Computed values

| crystal | space group | system | functional | electronic density of states near the Fermi level (within about 0.4 eV) [states/eV per atom] |
|---|---|---|---|---|
| BaPd2GeAs | I4/mmm | neutral Ge on the As site, supercell of 30 atoms | r2SCAN-L | 0.465 |